At the r2SCAN+D3(BJ) level, InGaAlTe3 (Cm) shows a calculated lowest direct band-gap energy E_dir of 1.523 eV. According to B1WC, BaTi2O5 (Pnma) (uniaxially strained by +1.6% along [010]) has a calculated lowest direct band-gap energy E_dir of 4.437 eV. According to HSE, Mg3Hg2Se5 (I-4m2) (+1.5% biaxial strain in the (001) plane) has a calculated lowest direct band-gap energy E_dir of 1.452 eV, a strain energy of 1.964 meV atom⁻¹ and an average in-plane stress (σxx + σyy)/2 (tensile > 0) of 0.653 GPa. According to HSE, Fr2AsOF5 (I4mm) (uniaxially strained by -2.4% along [110]) has a calculated lowest direct band-gap energy E_dir of 5.268 eV.